Simulation summary

| Compound | Space group | System | Functional | γ$_{surf}$ [J/m^2] |
|---|---|---|---|---|
| Cd3Te2S | P3m1 | (01-14) surface | r2SCAN+rVV10 | 0.37 |
| monoclinic Ba$_2$GeP$_2$(011) slab | P2$_1$/c, No. 14 | - | r2SCAN+rVV10 | 0.70 |
| monoclinic Ag$_2$InAlSe$_2$S$_2$(11-1) slab | C2, No. 5 | - | r2SCAN | 0.39 |
| monoclinic KVO$_2$(TeO$_4$)·H$_2$O(100) slab | P2$_1$/c, No. 14 | - | r2SCAN | 0.25 |